Calculated properties

crystal & system & functional & remark & result \\
\hline
antipolar orthorhombic (Pbca) Hf$_{0.5}$Zr$_{0.5}$O$_{2}$ doped with 6.25 cat.% Ce & epitaxially strained to the (111) plane of the polar phase at 0% biaxial strain, in its own lowest-energy orientation, single Hf$_{15}$Zr$_{15}$Ce$_{2}$O$_{64}$ SQS & r²SCAN+rVV10 & - & cell volume per cation 33.82 Å³; σ$_{∥}$ (mean in-plane stress, tensile positive) 0.7 GPa \\
polar orthorhombic (Pca21) Hf$_{0.5}$Zr$_{0.5}$O$_{2}$ & (111) film, +2% biaxial strain, Hf$_{16}$Zr$_{16}$O$_{64}$ SQS cell, homogeneous polarization switching via the tetragonal phase & r²SCAN+rVV10 & - & cell volume per cation at the saddle point 34.06 Å³; calculated E$_{gap}$ (at the transition state) 4.78 eV \\
polar o-ZrO$_{2}$ with 6.25% of the cations replaced by Sm and 1.56% of the O sites left vacant as compensation & σ = 0, Zr$_{30}$Sm$_{2}$O$_{63}$ SQS (one configuration), homogeneous P reversal through P4_2/nmc & r²SCAN+rVV10 & 4f levels left out & cell volume per cation at the saddle point 34.43 Å³; calculated E$_{gap}$ (at the transition state) 3.92 eV \\
Ca-doped antipolar orthorhombic Pbca Hf$_{0.5}$Zr$_{0.5}$O$_{2}$ with 3.12% Ca on the cation sites and 1.56% charge-compensating O vacancies on the O sites & epitaxially strained to the (111) plane of the polar phase at -3% biaxial strain, in its own lowest-energy orientation, single Zr$_{16}$Hf$_{15}$CaO$_{63}$ SQS & r²SCAN+rVV10 & - & cell volume per cation 32.43 Å³; σ$_{∥}$ (mean in-plane stress, tensile positive) -11.8 GPa \\
wurtzite-type AlN with calcium substituted on 8.33% and silicon on 8.33% of the cation sites & (0001) thin film, 0% epitaxial strain, one Al$_{40}$Ca$_{4}$Si$_{4}$N$_{48}$ SQS supercell, lowest unconstrained path found for ferroelectric switching of 48 f.u. & r²SCAN+rVV10 & - & cell volume per cation at the saddle point 21.77 Å³; c/a ratio at the transition state 1.622; calculated E$_{gap}$ (at the transition state) 3.38 eV \\
w-AlN:Sc with Sc at 16.7% of cation sites, located in every other (0001) cation plane & stress: 0, cell: Al$_{40}$Sc$_{8}$N$_{48}$, polarization switching: homogeneous, path: via layered hexagonal & r²SCAN+rVV10 & - & cell volume per cation at the saddle point 20.81 Å³; c/a ratio at the transition state 1.295; calculated E$_{gap}$ (at the transition state) 3.01 eV \\
gallium-doped wurtzite Al$_{0.67}$Sc$_{0.33}$N (25% of cation sites) & zero stress, single Al$_{20}$Sc$_{16}$Ga$_{12}$N$_{48}$ SQS, lowest-energy unconstrained switching path found, 48 f.u. reversed & r²SCAN+rVV10 & - & cell volume per cation at the saddle point 23.77 Å³; c/a ratio at the transition state 1.531; calculated E$_{gap}$ (at the transition state) 3.17 eV \\
tetragonal (P42/nmc) ZrO2 with Si on 6.25% of the cation sites & clamped to the polar phase's (111) plane at +3% biaxial strain, in its own lowest orientation, one quasi-random Zr30Si2O64 cell & r²SCAN+rVV10 & the tetragonal cell is distorted, and is tetragonal only on average & cell volume per cation 34.44 Å³; σ$_{∥}$ (mean in-plane stress, tensile positive) 4.8 GPa \\
ferroelectric orthorhombic (Pca2_1) HfO$_{2}$ with 3.12% uncompensated oxygen vacancies (per O site) & (111) film at -2% biaxial strain, Hf32O62 cell, uniform polarization reversal through the tetragonal structure & r²SCAN+rVV10 & - & cell volume per cation at the saddle point 32.74 Å³; calculated E$_{gap}$ (at the transition state) 1.73 eV \\
polar orthorhombic (Pca21) ZrO2 with Ge on 12.5% of the cation sites, with the dopants clustered on neighbouring sites & stress-free, Zr28Ge4O64 cell, uniform polarization reversal through the tetragonal structure & r²SCAN+rVV10 & - & cell volume per cation at the saddle point 33.51 Å³; calculated E$_{gap}$ (at the transition state) 4.14 eV \\
polar orthorhombic (Pca21) HfO2 with Ca on 3.12% of the cation sites and compensating vacancies on 1.56% of the O sites & clamped to the polar phase's (001) plane at +2% biaxial strain, in its own lowest orientation, one quasi-random Hf31CaO63 cell & r²SCAN+rVV10 & - & cell volume per cation 33.95 Å³; σ$_{∥}$ (mean in-plane stress, tensile positive) 5.8 GPa \\
polar orthorhombic (Pca21) ZrO2 with Ba on 3.12% of the cation sites and compensating vacancies on 1.56% of the O sites & (001) film at +3% biaxial strain, one quasi-random Zr31BaO63 cell, lowest unconstrained path found for polarization reversal in 32 formula units & r²SCAN+rVV10 & - & cell volume per cation at the saddle point 35.62 Å³; calculated E$_{gap}$ (at the transition state) 3.92 eV \\
La-doped layered hexagonal Al$_{0.75}$Sc$_{0.25}$N (16.7% of cation sites, layers held flat) & ε$_{xx}$ = ε$_{yy}$ = +3% referred to the wurtzite phase's (0001) plane, one SQS realization, Al$_{28}$Sc$_{12}$La$_{8}$N$_{48}$ & r²SCAN+rVV10 & - & cell volume per cation 24.35 Å³; lattice parameter ratio c/a 1.352; σ$_{∥}$ (mean in-plane stress, tensile positive) -7.0 GPa \\
cubic zinc-blende GaN with 4.17% of the cations substituted by Zn and 2.08% by Nb & zero pressure, one Ga$_{45}$Zn$_{2}$NbN$_{48}$ SQS & r²SCAN+rVV10 & - & cell volume per cation 22.81 Å³ \\
Dy-doped antipolar orthorhombic Pbca HfO$_{2}$ with 12.5% Dy on the cation sites and 3.12% charge-compensating O vacancies on the O sites & zero pressure, one Hf$_{28}$Dy$_{4}$O$_{62}$ SQS & r²SCAN+rVV10 & - & cell volume per cation 33.81 Å³ \\
Pca21-phase Hf$_{0.5}$Zr$_{0.5}$O$_{2}$ doped with 3.12% Y and 3.12% Ga (cation-site basis) and containing 1.56% compensating O vacancies (O-site basis) & zero pressure, one Hf$_{15}$Zr$_{15}$YGaO$_{63}$ SQS & r²SCAN+rVV10 & - & cell volume per cation 33.58 Å³; average anion off-centering along the polar direction, relative to the fluorite sites 0.263 Å \\
tetragonal (P42/nmc) phase of ZrO$_{2}$ with cation-site Sc on 3.12% of cation sites and anion-site F on 1.56% of anion sites & zero pressure, one Zr$_{31}$ScO$_{63}$F SQS & r²SCAN+rVV10 & - & cell volume per cation 33.58 Å³ \\
Ga/Ta co-substituted Pca2₁ HfO$_{2}$ (Ga on 12.5% of cation sites, Ta on 12.5% of cation sites) & zero stress, single Hf$_{24}$Ga$_{4}$Ta$_{4}$O$_{64}$ SQS, homogeneous polarization switching via Pbcm, O ions crossing the cation planes & r²SCAN+rVV10 & - & cell volume per cation at the saddle point 31.63 Å³; calculated E$_{gap}$ (at the transition state) 4.01 eV \\
AlN in the NaCl (B1) structure containing 16.7% calcium and 16.7% hafnium on the metal sites & zero pressure, one Al$_{32}$Ca$_{8}$Hf$_{8}$N$_{48}$ SQS & r²SCAN+rVV10 & - & cell volume per cation 20.24 Å³ \\
Gd/Nb co-substituted Pca2₁ HfO$_{2}$ (Gd on 6.25% of cation sites, Nb on 6.25% of cation sites) & zero stress, single Hf$_{28}$Gd$_{2}$Nb$_{2}$O$_{64}$ SQS, homogeneous polarization switching via Pbcm, O ions crossing the cation planes & r²SCAN+rVV10 & 4f levels left out & cell volume per cation at the saddle point 32.66 Å³; calculated E$_{gap}$ (at the transition state) 3.69 eV \\
wurtzite GaN with Ca on 25% of the cation sites and Ta on 12.5% of the cation sites & stress-free, one quasi-random Ga30Ca12Ta6N48 cell, lowest unconstrained path found for polarization reversal in 48 formula units & r²SCAN+rVV10 & - & cell volume per cation at the saddle point 26.62 Å³; c/a ratio at the transition state 1.622; calculated E$_{gap}$ (at the transition state) 1.46 eV \\
boron-doped wurtzite GaN (16.7% of cation sites) & (0001) layer under equibiaxial strain of +2%, one Ga$_{40}$B$_{8}$N$_{48}$ special quasi-random cell, domain-wall-free polarity inversion through the h-BN-like layered structure & r²SCAN+rVV10 & - & cell volume per cation at the saddle point 21.72 Å³; c/a ratio at the transition state 1.633; calculated E$_{gap}$ (at the transition state) 1.85 eV \\
Pca21-phase Hf$_{0.5}$Zr$_{0.5}$O$_{2}$ doped with 12.5% Gd and 6.25% Ti (cation-site basis) and containing 3.12% compensating O vacancies (O-site basis) & zero stress, single Hf$_{13}$Zr$_{13}$Gd$_{4}$Ti$_{2}$O$_{62}$ SQS, homogeneous polarization switching via Pbcm, O ions crossing the cation planes & r²SCAN+rVV10 & the polar phase is strongly distorted; 4f levels left out & cell volume per cation at the saddle point 33.94 Å³; calculated E$_{gap}$ (at the transition state) 3.34 eV \\
cubic zinc-blende AlN with 4.17% of the cations substituted by Mg and 4.17% by Si & zero pressure, one Al$_{44}$Mg$_{2}$Si$_{2}$N$_{48}$ SQS & r²SCAN+rVV10 & - & cell volume per cation 20.85 Å³ \\